First-principles data

- orthorhombic Zr7NbPd2 in Amm2: PBEsol (remark: doubtful: the cell and its end members may not have kept one structure) energy of mixing from Nb4Pd and Zr4Pd in the Fmmm structure 13.73 meV/atom
- orthorhombic Zr5Nb3Pd2 in Amm2: WC (remark: doubtful: it includes the strain energy of another functional's geometry) energy of mixing from Nb4Pd and Zr4Pd in the Fmmm structure 100.9 meV/atom